1. interstitial Na near the interface of SiO2 on Si3N4, 2.9 Å into the amorphous SiO2 from interface 2, bonded to 6 O at charge +1, Fermi level at the VBM of amorphous Si3N4, against bcc Na: HISS (remark: one site in one model; a hybrid's energy for a metal is a doubtful reference; not checked against measurements) formation energy of the defect with charge q = +1 -4.08 eV
2. oxygen vacancy in amorphous In–Ga–Zn–O (In:Ga:Zn = 4:1:1), independent structural model 6 with 174 atoms: HSE06 (relaxed in HSE06) (remark: a learned potential made the glass; not checked against measurements; the highest saddle's energy is only estimated) long-range migration barrier from the lowest-energy site, charge state +2 1.07 eV
3. decomposition of chemisorbed or physisorbed CH₃CHC to surface-bound CH₃CC and H on Al/Co-terminated CoAl(110): rev-vdW-DF2 carbon-hydrogen distance in the activated complex (bond being broken) 1.44 Å, magnitude of the imaginary vibrational wavenumber at the saddle point, slab kept rigid 601 1/cm, q_Bader(ads) at the TS -0.90 e, ΔE_ZPE‡ for the forward reaction -0.16 eV
4. reaction cyclo[CH(SiCl)CHCHCHCH]* → cyclo[CH(Si)CHCHCHCH]* + Cl* on Ni/Si-terminated NiSi(010) (axes b < a < c): harmonic transition-state theory on RPBE//rev-vdW-DF2 log10 of the forward rate constant in s⁻¹ at 200 °C 7.0, log10 of the forward rate constant in s⁻¹ at 300 °C 8.0, log10 of the forward rate constant in s⁻¹ at 400 °C 8.7
5. α-cristobalite SiO₂(101) slab bearing 4.9 single silanols (≡Si-OH) per square nanometer of surface, band of the bend of CH bonded to two C and Ru (mixed with the Si-O stretch of OH bonded to Ru and Si; the 5th highest in wavenumber of 5 such; 7 modes per cell) at the reacting site after the step O-H* + RuCp2 → O-Ru(C5H5)* + CpH, cell covering 1.6 square nanometres: r2SCAN+rVV10 (remark: such values missed their lab check in r2SCAN+rVV10; the product may have lower forms) min. harmonic freq. in the band 818 1/cm, harmonic vibrational frequency of the band's highest mode 903 1/cm, ω_harm for an E-field along the surface normal 857 1/cm, harmonic wavenumber ν̃ probed by an in-plane electric field 852 1/cm
6. unmodified copper (111), ordered monolayer of the carboxylic acid C12H22O2 (R-COOH → RCOO* + ½ H2, R = undec-10-enyl), molecular coverage 3.64 nm⁻², 1 per periodic cell: BEEF-vdW on rev-vdW-DF2 geometries (remark: this kind of calculation missed its lab check; such changes were mostly too negative) work function shift ΔΦ on coating -0.53 eV
7. wurtzite BeO, substitutional In on the Be site (InBe): DD-RSH-CAM (remark: a charge may not be stable; this method missed its lab check on levels) FWHM at 300 K of the luminescence from hole capture by a centre of charge 0 0.89 eV
8. hydroxylated monoclinic ZrO₂(001) (7.5 bridging OH per nm²) with adsorbed H₂O, molecularly adsorbed at 0.93 per nm²: rev-vdW-DF2//r2SCAN+rVV10 (remark: not checked against measurements) binding energy to the surface (negative if bound) -0.80 eV